Computed values

crystal, symmetry, system, functional, remark, average electron effective mass [mₑ]
Al3PAs2, "Imm2, orthorhombic", -0.5% uniaxial strain along [010], PBEsol, doubtful, 0.31
K2PtC2, "P-3m1, trigonal", "+3% uniaxial strain along [11-20], other dimensions held", PBE, doubtful, 0.25
alpha-Zn3P2, P42/nmc, -0.8% biaxial strain in the (001) plane, PBE, -, 0.15
cubic perovskite SrZrO3, -, +1% biaxial strain in the (111) plane, TPSS, -, 0.50
ZrSiO4, "Pmn21, orthorhombic", -, SCAN, doubtful: the result may have an error that comes from the set-up or the analysis, 1.12
ordered ZnSi0.25Ge0.75N2, "P1, triclinic", -, r2SCAN, -, 0.24
Tl3AsSe2S, "Cm, monoclinic", -, LDA, doubtful: the gap is so narrow that the bands may be inverted, 0.27
ZrPtS4, "P2/m, monoclinic", "-4.5% uniaxial strain along [010], other dimensions held", PBEsol, doubtful, 0.33
ScInN2, R-3m, -, PW91, -, 0.72
ordered W0.5Mo0.5Se0.25Te1.75, "P3m1, trigonal", -3% biaxial strain in the (0001) plane, optB88-vdW, -, 0.61
ordered Ge0.2Si0.8C, "P3m1, trigonal", -, GFN1-xTB (tight binding), -, 0.58
Bi2FeAlO6, "Pmm2, orthorhombic", -, r2SCAN+rVV10, not the ground state; doubtful, 2.73
K6HgTe4, "P63mc, hexagonal", -, PBE+D3(BJ), -, 0.28
LaNbO4, "P-4m2, tetragonal", -, WC, doubtful, 0.67
Ge2SSe, P21/m, +1.5% uniaxial strain along [010], rev-vdW-DF2, -, 0.26
Ba3HfTi2O9, "Pmm2, orthorhombic", -0.8% biaxial strain in the (001) plane, PBE, -, 0.81
SnPtS4, "P3m1, trigonal", -, LDA, -, 0.54
MgZn2O3, P3m1, -, vdW-DF-C09, -, 0.22
Li2RhScO4, "P-3m1, trigonal", -, PBEsol, -, 1.01
ordered Ba0.5Sr0.5TiO3, "Amm2, orthorhombic", at 2 GPa, r2SCAN, -, 0.65
GeSiO4, I-4, "+2.4% biaxial strain in the (110) plane, other dimensions held", PBEsol, -, 0.56
Al3GaP4, P-43m, +1.6% biaxial strain in the (111) plane, r2SCAN+D4, -, 0.44
SrZrO2Te, "P4/mmm, tetragonal", -, PBE, -, 0.29
K3Cl2I, P-6m2, -, WC, -, 0.41